Simulation summary

When a C atom (bonded to 3 C) of intact adsorbed (1,5-cyclooctadiene)(ethylcyclopentadienyl)iridium on clean Ir(111) (coverage 0.63 × 10¹⁴ cm⁻²) is calculated with r2SCAN ΔSCF on r2SCAN+rVV10 geometries (remark: not checked against measurements; partly dissociated, with a bond stretched by over 18%), the initial-state part of the C 1s shift (relative to C bonded to 3 C and Ir in gaseous Ir(EtCp)(cod), after adding the adsorbate-free surface's work function) is 1.29 eV.
When a C atom (bonded to 3 H and N; one of 8 alike) of intact adsorbed Hf(NMe2)4 on bare Al(111) (coverage 0.91 per nm²) is calculated with r2SCAN ΔSCF on r2SCAN+rVV10 geometries (remark: not checked against measurements), the initial-state part of the C 1s shift (relative to C bonded to 3 H and N in gaseous Hf(NMe2)4, a mean over 8 such atoms, after adding the adsorbate-free surface's work function) is 1.04 eV.